{"compound": "Au4Si", "space_group": "C2221", "system": "(001) surface, 11.7 Å film", "method": "DFT-r2SCAN", "surface energy [J/m2]": 0.93}
{"compound": "TlBr2I", "space_group": "P63/mmc", "system": "Te substituting for I, 1 in 8", "method": "HSE06+SOC", "remark": "doubtful: differences from other cells or methods may come from unequal k-meshes, smearings or other settings", "computed widest gap near the Fermi level [eV]": 1.586, "computed gap between filled and empty levels [eV]": 1.586}
{"compound": "ordered BiSbSe1.5Te1.5", "space_group": "P2/m", "system": "2D slab, 1 layer", "method": "HISS+SOC", "computed smallest direct gap [eV]": 0.781}
{"compound": "Zn6SeTe5", "space_group": "Pm", "system": "neutral zinc vacancy (site 2 of 6), 24-atom cell, from the pure elements", "method": "DFT-PBEsol", "formation energy [eV]": 2.26}
{"compound": "ordered LiCl0.5Br0.5", "space_group": "I-42d", "system": "sulfur dopant on a chlorine site, 1 in 8", "method": "DFT-r2SCAN", "lattice constant a [Å]": 5.583, "lattice constant c [Å]": 11.55, "mean distance from the doped site to its 4 nearest neighbours [Å]": 2.445, "change in volume per atom [%]": 0.416}
{"compound": "InAl2As3", "space_group": "P1", "method": "DFT-HSE06", "computed widest gap near the Fermi level [eV]": 1.781, "computed gap between filled and empty levels [eV]": 1.781}
{"compound": "AlNbCN", "space_group": "P3m1", "system": "B substituting for C, 1 in 9", "method": "DFT-PBEsol", "remark": "doubtful: this method may have relaxed the cell to another structure than the given one", "density of states within about 0.4 eV of the Fermi level [states/eV per atom]": 0.466}
{"compound": "FeNi2", "space_group": "I41/amd", "method": "DFT-PBEsol", "remark": "without LO-TO splitting", "highest zone-center phonon [cm-1]": 291}